Calculated properties

## InGaZnO4 (R3m) with Ti on 11.1% of the In sites (1.4×10²¹ cm⁻³), crystal with Ga and Zn in separate layers, periodic array of neutral dopants, at the undoped r2SCAN lattice, no spin-orbit coupling
TASK on r2SCAN geometries results
remark: not checked against measurements; dopant states pin the Fermi level, so the carrier count is an estimate
ratio of doped to pristine conduction band velocity where EF would lie with one electron per dopant, corrected for the array's zone folding: 0.90
spectral weight of the unfolded conduction band at the level corresponding to one electron per dopant: 87 %
Ti-derived fraction of the conduction band (CB) at the nominal Fermi level for one electron per impurity: 7.8 %
projected weight of the undoped conduction band on the atom to be replaced, at the level one electron per dopant would reach: 2.8 %

## GaAs (F-43m) with Te on 1.56% of the As sites (3.4×10²⁰ cm⁻³), periodic array of neutral dopants, at the undoped r2SCAN lattice, no spin-orbit coupling
TASK on r2SCAN geometries results
remark: not checked against measurements
band velocity at EF normalised to the undoped value after correction for band folding by the dopant array: 1
band-unfolding weight on the Fermi surface: 99 %
contribution of tellurium orbitals to the band on the Fermi surface (FS): 1.0 %
host band weight on the substitution site before doping (at the Fermi surface): 0.6 %

## Si (Fd-3m) doped with 0.781 at.% substitutional Sn (3.9×10²⁰ cm⁻³), periodic dopants in charge state q = 0, undoped lattice parameters from r2SCAN, w/o SOC
LAK on r2SCAN geometries results
remark: not checked against measurements
ratio of doped to pristine conduction band velocity where EF would lie with one electron per dopant, corrected for the array's zone folding: 1
spectral weight of the unfolded conduction band at the level corresponding to one electron per dopant: 99 %
Sn-derived fraction of the conduction band (CB) at the nominal Fermi level for one electron per impurity: 1.0 %
projected weight of the undoped conduction band on the atom to be replaced, at the level one electron per dopant would reach: 0.8 %

## 2H-MoSe2 (P63/mmc) with a substitutional P_Se density of 5.0×10²⁰ cm⁻³ (1.56% of the Se sublattice), bulk layered compound, periodic impurities in the neutral charge state, lattice vectors from r2SCAN+rVV10 before doping, SOC off
TASK on r2SCAN+rVV10 geometries results
remark: not checked against measurements; the mass is rough, as the band is strongly mixed
band velocity at EF normalised to the undoped value after correction for band folding by the dopant array: 0.83